{"compound": "AlTi4Te8", "space_group": "F-43m", "method": "r2SCAN+rVV10", "heat of formation [eV/atom]": -0.79}
{"compound": "LiLaW2O8 (lithium lanthanum tungstate)", "space_group": "P-1", "method": "r2SCAN", "heat of formation [eV/atom]": -2.75}
{"compound": "DyFeBr", "space_group": "R-3m", "method": "r2SCAN", "heat of formation [eV/atom]": -0.96}
{"compound": "ZrGe2O6", "space_group": "P-31m", "method": "HSE06", "heat of formation [eV/atom]": -2.31}
{"compound": "Ir2VTe2", "space_group": "Pbam", "method": "r2SCAN+rVV10", "heat of formation [eV/atom]": -0.27}
{"compound": "Sc4Mg3Cu", "space_group": "P4/mmm", "method": "LDA", "heat of formation [eV/atom]": -0.08}
{"compound": "Bi24MoSb7Te48", "space_group": "Cm", "method": "r2SCAN+rVV10", "heat of formation [eV/atom]": -0.17}
{"compound": "Cu7Ag", "space_group": "Fm-3m", "method": "r2SCAN", "heat of formation [eV/atom]": 0.07}
{"compound": "AuTaS2", "space_group": "P-6m2", "method": "r2SCAN", "heat of formation [eV/atom]": -0.90}
{"compound": "SrAl2Te4", "space_group": "I422", "method": "r2SCAN+rVV10", "heat of formation [eV/atom]": -0.99}
{"compound": "VO(PO4) (vanadium oxyphosphate)", "space_group": "P4/nmm", "method": "r2SCAN", "heat of formation [eV/atom]": -2.42, "experimental value": "VO(PO4) (phase not stated): formation enthalpy = -1658.5 kJ/mol, or -2.4556 eV/atom (298 K)"}
{"compound": "K2BeO2", "space_group": "P2_1/c", "method": "r2SCAN", "heat of formation [eV/atom]": -2.01}
{"compound": "Ca5Pd2Sb", "space_group": "I4/mcm", "method": "r2SCAN", "heat of formation [eV/atom]": -0.77}
{"compound": "wurtzite ZnSe", "space_group": "P63mc", "method": "r2SCAN+rVV10", "heat of formation [eV/atom]": -0.82, "experimental value": "ZnSe (F-43m): formation enthalpy = -163 kJ/mol, or -0.846 eV/atom"}
{"compound": "HfNb2C2", "space_group": "R-3m", "method": "r2SCAN+rVV10", "heat of formation [eV/atom]": -0.81}
{"compound": "Sc4AsTe3", "space_group": "P63/mmc", "method": "r2SCAN+rVV10", "heat of formation [eV/atom]": -1.46}